Computed values

Ca2MnAs2 in Ibam was studied in DFT-PBE, where its magnetic moment equals 0.00 μB per atom.
GdIrPt in No. 74 was studied in DFT (r2SCAN), where its magnetic moment equals 2.38 μB per atom.
Within r²SCAN+rVV10, BiCd<sub>2</sub>I<sub>7</sub> in No. 5 is found to have a magnetic moment of 0.00 μB per atom.
Within DFT (r2SCAN), B<sub>2</sub>Co<sub>2</sub>CuZr in No. 65 is found to have a magnetic moment of 0.18 μB per atom.
LiMnRuBr6 in P2/m was studied in r²SCAN+U+rVV10, where its magnetic moment equals 0.44 μB per atom.
Within r²SCAN+rVV10, CoNa2Se2 in Ibam, #72 is found to have a magnetic moment of 0.00 μB per atom.
Cs2Ag3TlP2 in R-3m was studied in r²SCAN+rVV10, where its magnetic moment equals 0.00 μB per atom.
Within DFT-PBE, LaNiGeH in Cc is found to have a magnetic moment of 0.00 μB per atom.